Task: estimate the r²SCAN+rVV10 result for the reaction Si-O + HCl → Si-Cl + H-O of one molecule with one Si-O bond in Si28B6P4O75 model of BPSG with three B and two P for every 14 Si (before reaction, molecule adjacent to a single bond of length 1.62 Å selected for low TS energy, target Si bound to 4 O, departing O bound to 2 Si with a bond angle of 137°) (remark: the glass is a bond-switching model).
Answer: r(Si_attacked–O_leaving) 1.62 Å, d(Si–Cl) between the attacked atom and the Cl from the molecule 4.33 Å, Cl(molecule)–H(transferred) distance 1.33 Å and distance between the leaving-group oxygen and the transferring hydrogen 4.06 Å